Crystal, Space group, Method, Remark, Formation energy from the elements [eV atom⁻¹]
MgLi2, Fd-3m, rVV10, -, -0.01
MoW2C3Si3, "I4mm, tetragonal", PET-MAD-S 1.6 (machine-learned potential), -, 0.35
Li3Ni3AgO8, R-3m, PBE, doubtful: it includes the strain energy of another functional's geometry, -0.94
MgGeO2, P4/nmm, LDA, doubtful: it includes the strain energy of another functional's geometry, -1.78